tetragonal Ru2Al3 in I4/mmm, He trapped at a vacancy of Al, most stable of the nonequivalent Al vacancy sites by r²SCAN (remark: not checked against measurements) => base-10 logarithm of the number of vacancies per host atom needed to bind half of the helium atoms at 100 °C -35.9, base-10 logarithm of the number of vacancies per host atom needed to bind half of the helium atoms at 400 °C -20.2, base-10 logarithm of the number of vacancies per host atom needed to bind half of the helium atoms at 800 °C -12.8
cubic CoAl in Pm-3m, He trapped at a vacancy of Co by r²SCAN+rVV10 on rescaled r²SCAN geometries (remark: not checked against measurements; run without spin, though r2SCAN would give the crystal moments) => base-10 logarithm of the number of vacancies per host atom needed to bind half of the helium atoms at 100 °C -51.2, base-10 logarithm of the number of vacancies per host atom needed to bind half of the helium atoms at 400 °C -28.3, base-10 logarithm of the number of vacancies per host atom needed to bind half of the helium atoms at 800 °C -17.7
cubic ZrN in Fm-3m, He trapped at a vacancy of Zr by r²SCAN (remark: not checked against measurements) => base-10 logarithm of the number of vacancies per host atom needed to bind half of the helium atoms at 100 °C -45.9, base-10 logarithm of the number of vacancies per host atom needed to bind half of the helium atoms at 400 °C -25.7, base-10 logarithm of the number of vacancies per host atom needed to bind half of the helium atoms at 800 °C -16.3
orthorhombic RhSi in Pnma, He trapped at a vacancy of Si by r²SCAN (remark: not checked against measurements) => base-10 logarithm of the number of vacancies per host atom needed to bind half of the helium atoms at 100 °C -34.9, base-10 logarithm of the number of vacancies per host atom needed to bind half of the helium atoms at 400 °C -19.8, base-10 logarithm of the number of vacancies per host atom needed to bind half of the helium atoms at 800 °C -12.8